First-principles data

wurtzite AlN (P63mc), Tc on Al's site, charge +1, spin 1/2, about Cs symmetry, nucleus: Al with 4 N at 1.87 to 1.91 Å, 3.16 Å from the atom with the most spin, mean of 2 alike; PBEsol on HSE06 geometries; ²⁷Al CQ: 3.93 MHz; Voronoi spin population of the atom: 0.007 electrons